According to DFT (PBEsol), PtCdBa in P4/nmm (remark: without LO-TO splitting) has a highest phonon wavenumber at q = 0 (without LO–TO splitting) of 131 1/cm. At the DFT (PBEsol) level, Co2SrSiGe in I4mm (remark: without LO-TO splitting) shows a highest phonon wavenumber at q = 0 (without LO–TO splitting) of 396 1/cm. According to PET-OMat-S (machine-learned potential), Al7N2P5 in I-4m2 (remark: without LO-TO splitting) has a highest phonon wavenumber at q = 0 (without LO–TO splitting) of 566 1/cm. According to SevenNet-0 (machine-learned potential), SnAuPd in F-43m (remark: without LO-TO splitting) has a highest phonon wavenumber at q = 0 (without LO–TO splitting) of 140 1/cm. According to DFT (PBEsol), tetragonal TiCaO3 (uniaxial strain ε = -1.5% along [110]) (remark: without LO-TO splitting) has a highest phonon wavenumber at q = 0 (without LO–TO splitting) of 835 1/cm. At the DFT (PBEsol) level, Pd8Os in I4/mmm (remark: without LO-TO splitting) shows a highest phonon wavenumber at q = 0 (without LO–TO splitting) of 211 1/cm. According to HSE06 hybrid DFT, GeSeS in P4/mbm (remark: without LO-TO splitting) has a highest phonon wavenumber at q = 0 (without LO–TO splitting) of 501 1/cm. At the MACE-MPA-0 (machine-learned potential) level, AgPd4W in Pmmm (remark: without LO-TO splitting) shows a highest phonon wavenumber at q = 0 (without LO–TO splitting) of 191 1/cm. At the PET-OMAD-S (machine-learned potential) level, Al4Ga2LuP7 in Imm2 (remark: without LO-TO splitting) shows a highest phonon wavenumber at q = 0 (without LO–TO splitting) of 461 1/cm. At the MACE-MPA-0 (machine-learned potential) level, Ni2AgCo7 in P3m1 (remark: without LO-TO splitting) shows a highest phonon wavenumber at q = 0 (without LO–TO splitting) of 259 1/cm. According to PET-MAD-S 1.6 (machine-learned potential), Al4GaN5 in I4/m (remark: without LO-TO splitting) has a highest phonon wavenumber at q = 0 (without LO–TO splitting) of 675 1/cm. At the PET-OMAD-S+D3(BJ) (machine-learned potential) level, CH3F2NOS in P-1 (at a pressure of 1 GPa) (remark: without LO-TO splitting) shows a highest phonon wavenumber at q = 0 (without LO–TO splitting) of 3067 1/cm.